{"formula": "RuSbS", "sg": "F-43m", "xc": "DFT-PBE", "computed band gap [eV]": 0.00}
{"formula": "TmMn2Ge2", "sg": "I4/mmm", "xc": "DFT-r2SCAN", "remark": "4f levels left out", "computed band gap [eV]": 0.00}
{"formula": "Cs2Se2", "sg": "P-62m", "xc": "DFT-HSE06", "computed band gap [eV]": 1.90}
{"formula": "Li6UO6 (hexalithium uranate)", "sg": "R-3m", "xc": "DFT-r2SCAN", "computed band gap [eV]": 2.39}